Computed values

Crystal; System; Theory; Remark; Result
Ru segregant at the Ti-terminated Ir(111)/TiN(111) coincidence interface; one solute atom per 1.02 nm², matched at 16:13 surface cells, rotated by 13.9°, TiN strained by 0.8% and 0.8%; DFT (PBEsol); "the same calculation in r2SCAN missed its lab check; an idealized interface, with no sites tried inside the TiN; the conductor would break within itself first"; Rice-Wang change in the work of separation per solute atom (negative if embrittling) (solute on the TiN fracture surface) 0.62 eV
S substitution for Si at the (101) TB in MnP-type NiSi; one solute atom per 1.01 nm²; DFT (PBEsol); "not checked against measurements; the fracture surfaces are metastable"; Rice-Wang change in the work of separation per solute atom (negative if embrittling) (solute left where the cleavage finds it) -1.33 eV
F in the symmetric tilt Σ3(112)/[1-10] GB of fcc Rh; one solute atom per 0.71 nm²; DFT (PBEsol); only its sign in r2SCAN was checked against measurements; Rice-Wang change in the work of separation per solute atom (negative if embrittling) (solute left where the cleavage finds it) -1.71 eV
C segregated at the Σ5 (210)[001] symmetric tilt grain boundary in fcc Cu; one solute atom per 0.86 nm²; DFT (PBEsol); only its sign in r2SCAN was checked against measurements; Rice-Wang change in the work of separation per solute atom (negative if embrittling) (solute at its most stable site on either fracture surface) 0.17 eV
interstitial N at the Σ7 (321)[-111] symmetric tilt grain boundary in CsCl-type NiAl; one solute atom per 0.92 nm²; DFT (PBEsol); not checked against measurements; Rice-Wang change in the work of separation per solute atom (negative if embrittling) (solute at its most stable site on either fracture surface) -0.56 eV
interstitial C at the Σ5 (310)[001] symmetric tilt grain boundary in θ-CuAl2; one solute atom per 0.91 nm²; RPBE; not checked against measurements; Rice-Wang change in the work of separation per solute atom (negative if embrittling) (solute at its most stable site on either fracture surface) -0.24 eV
Cu at the Rh(111)/β-Si3N4(0001) coincidence interface; one solute atom per 1.56 nm², matched at 25:3 surface cells, rotated by 30°, Si3N4 strained by 2% and 2%; RPBE; "the same calculation in r2SCAN missed its lab check; an idealized interface, with no sites tried inside the Si3N4"; Rice-Wang change in the work of separation per solute atom (negative if embrittling) (solute on the Rh fracture surface) 0.17 eV
Ni impurity at the Sigma 3 (112) symmetric tilt boundary about [1-10] in bcc Mo; one solute atom per 0.73 nm²; r2SCAN meta-GGA; only its sign was checked against measurements; "Rice-Wang change in the work of separation per solute atom (negative if embrittling) (solute at its most stable site on either fracture surface) -0.62 eV; change in the work of separation per area (solute at its most stable site on either fracture surface) -0.14 J/m²"